DFT results

* palladium [Fm3̄m, no. 225], interstitial He atom (Heᵢ), another low site, He next to 4 Pd, 1.61 Å from the nearest ideal Pd site: r2SCAN (remark: run without spin, though r2SCAN would give the crystal moments) He vibrational energy ħω (lowest of three modes, frozen host lattice) 41 meV, He vibrational energy ħω (middle of three modes, frozen host lattice) 47 meV, highest vibrational mode energy ħω of He (host atoms fixed) 63 meV
* Ti [P63/mmc], He trapped at a vacancy, He next to 3 Ti: r2SCAN He vibrational energy ħω (lowest of three modes, frozen host lattice) 27 meV, He vibrational energy ħω (middle of three modes, frozen host lattice) 37 meV, highest vibrational mode energy ħω of He (host atoms fixed) 52 meV